Computed values

When tetragonal Al2TeSe4 (I4/m, No. 87) is calculated with PET-OMAD-S (machine-learned potential), the formation energy is -0.59 eV per atom.

We ran HSE06+D3(BJ) on InTe (R-3m) (remark: doubtful: it includes the strain energy of another functional's geometry) and found that its formation energy is -0.35 eV per atom. As measured, InTe (I4/mcm) has a formation enthalpy of -17.2 kcal/mol (298 K).